Computed values

r2SCAN + Landauer transport predicts that substitutional Ru on the Al site at the Σ5(210)[001] symmetric tilt grain boundary of CsCl-type RuAl (0.84 solute atoms per nm²) (remark: this method missed its lab check on pure metals' clean boundaries; what a magnetic solute adds depends strongly on the functional; the functionals differ on the solute's moment; may not be converged) has a spin-resolved specific resistance (spin up) of 3.84 fΩ m² and a spin-down RA product of 3.94 fΩ m².